crystal, symmetry, system, theory, remark, result, expt.
Ta (tantalum), Fm-3m, -, DFT (PBE), -, DOS near EF (about ±0.2 eV) 1.231 states/eV per atom; mean Fermi speed 5.507 10⁵ m/s, -
Ga3AlN4, Cm, +3% uniaxial strain along [001], HSE06@PBE, -, theoretical band gap Eg 3.53 eV, "Al0.25Ga0.75N (alloy, amorphous): optical gap 4.1 eV (film, from transmission cutoff near 300 nm, UV-visible transmission)"
CoAl2, Cmmm, at 5 GPa, DFT (PBE), -, DOS near EF (about ±0.2 eV) 0.403 states/eV per atom, -
WTiS3Te, P3m1, -, PET-OMat-S (machine-learned potential), doubtful: it includes the strain energy of another functional's geometry, enthalpy of formation -0.81 eV/atom, -
InBN2, P3m1, -, DFT-LDA, doubtful: the cell is unstable against strain in DFT, elastic stiffness constant C11 76.33 GPa; elastic stiffness constant C12 309.5 GPa; elastic stiffness constant C13 118.2 GPa; elastic stiffness constant C33 599.2 GPa; elastic stiffness constant C44 54.99 GPa, -
SiC (silicon carbide), P3m1, +3% axial strain along [0001] at fixed cross-section, HSE06@PBE, -, theoretical minimum direct band gap 3.911 eV, "unstrained SiC (cubic, F-43m): smallest direct gap 6.0 eV (300 K)"
PbB2SnO6, R-3, -, MACE-MPA-0 (machine-learned potential), -, elastic stiffness constant C44 39.51 GPa; Hill-averaged Poisson ratio 0.314; longitudinal sound speed in the polycrystalline material 5.403 km/s; transverse elastic wave velocity in the polycrystal 2.813 km/s; elastic-constant Debye temperature TD 403.2 K, -
RuPd2Co3Si3, Amm2, -, DFT (r2SCAN), -, DOS near EF (about ±0.2 eV) 0.469 states/eV per atom; spin polarization ratio near the Fermi energy -18.56 %; largest local magnetic moment (spin contribution) 1.410 μB, -
AlB5N3P3, Amm2, -, r2SCAN+rVV10, -, theoretical band gap Eg 0.00 eV, -
GeC3O8, C2, +3% [100] uniaxial strain, DFT (r2SCAN), -, average volume per atom 9.0 Å3/atom, -
C15 TiCo2, -, -, DFT (PBEsol), -, net magnetization 0.00 Bohr magnetons per atom, -
MgW, Cmmm, -1% biaxial strain in the (010) plane, PET-OMat-S (machine-learned potential), without LO-TO splitting, highest Γ-point phonon frequency 302 cm-1, -